DFT results

ωB97M-V//ωB97X-D3(BJ) run on gas-phase dissociative electron attachment e⁻ + NbMe → Nb + CH3⁻ (remark: not checked against measurements) finished: thermochemical threshold energy at 0 K = 2.47 eV
HSE run on unsaturated bond on a Ga atom bonded to three N atoms, close to the interface of Si3N4 on the polar faces of GaN, distance from interface 1 0.6 Å, within GaN, (0001) Ga-face in contact with Si3N4 (remark: one site in one model; a metastable level; this method failed its lab check on Si and SiC) finished: transition level above valence band of GaN (+1/0) = 2.65 eV
HSE06 ΔSCF on r2SCAN+rVV10 geometries run on pristine am-InGaZnO4 surface, surface Zn atom (bonded to H and 3 O; 1.6 Å below the adsorbate-free surface's top heavy atom) beside intact adsorbed SiH3(NiPr2), areal coverage of 0.86 per square nanometer (remark: its lab check passed, but had no case like this; one small patch, and a learned potential made the glass; partly dissociated, with a bond stretched by over 18%; its calibration, in a metal, may not carry over; at best metastable, as a reacted form is lower; a bond of the surface opens) finished: core-level Zn 2p3/2 binding energy (from the vacuum level of the adsorbate-free surface, calibrated to one measured line) = 1027.37 eV
ωB97M(2) with measured sublimation enthalpies and rev-vdW-DF2's formation energy of the solid run on reaction Co(iPr-dad)2(g) + SiHCl3(g) → CoSi(s) + 2 CH3CN(g) + C2H4(g) + 5 C2H2(g) + 2 H2(g) + 3 HCl(g) + 2 NH3(g), iPr-dad: 1,4-diisopropyl-1,4-diazabutadiene (remark: the same calculation in ωB97M-V missed its lab check) finished: reaction enthalpy at 298 K = 14.60 eV
r2SCAN+rVV10 run on isolated Nb atom on substrate-free 1H-MoS2 single layer with two side-by-side through-thickness S divacancies (remark: this method missed its lab check; a lower state that displaces an atom of the sheet isn't counted) finished: binding energy (at its deepest site, against the free atom, positive if bound) = 6.34 eV, energy relative to bulk Nb (at its deepest site) = 0.43 eV, energy relative to an adatom on the pristine sheet (at its deepest site) = -3.68 eV
r2SCAN on r2SCAN+rVV10 geometries run on amorphous GeS2, one He atom, at one cell's lowest site, centred 3.34 Å from the nearest atom of the undisturbed glass, closest contact He to Ge 3.36 Å (remark: not checked against measurements; a learned potential made the glass) finished: solution energy (from the free gas, negative if bound) = 0.02 eV
r2SCAN+rVV10 run on amorphous SiO2 surface carrying 4.1 × 10¹⁴ OH/cm², gain peak (mostly the antisymmetric deformation of CH3 bonded to Si) in the infrared difference spectrum (after less before, reacting groups only, field normal to the surface, 20 cm-1 line width) of the step O-H* + SiMe3Cl → O-SiMe3* + HCl, 1.5 nm² supercell (remark: not checked against measurements; one small patch, and a learned potential made the glass; the product may have lower forms) finished: infrared intensity gained (per cell, as that of one line of the same height) = 4.4 km/mol
r2SCAN+rVV10//rev-vdW-DF2 run on HI on Mo(111) (remark: the same calculation in rev-vdW-DF2 missed its lab check) finished: adsorption energy (negative if bound) = -0.92 eV